First-principles data

## Y3TlZnAs2P2 [Cmm2]
rev-vdW-DF2 results
remark: doubtful: it includes the strain energy of another functional's geometry
enthalpy of mixing ΔH$_{mix}$ from the P$\bar{4}$3m end members Y$_3$TlZnP$_4$ and Y$_3$TlZnAs$_4$: -1.362 meV/atom